Calculations on LuB2C in Pbam with MS0 yield an average DOS within approximately ±0.4 eV of the Fermi level of 0.175 states/eV per atom.

With HSE06, we obtain for Al2Fe6B in P-62m an average DOS within approximately ±0.4 eV of the Fermi level of 0.259 states/eV per atom, an electron spin polarization in an energy window around E_F of -50.89 % and a largest atomic spin magnetic moment of 2.877 Bohr magnetons.

Calculations on substitutional Fe on the Ir site (FeIr) (next to 3 Al and 6 Th) in AlIrTh in P31m (1 out of 9) with HISS yield an average DOS within approximately ±0.4 eV of the Fermi level of 0.469 states/eV per atom.

Calculations on Pt8Bi in C2/m with HSE06 yield an average DOS within approximately ±0.4 eV of the Fermi level of 0.767 states/eV per atom.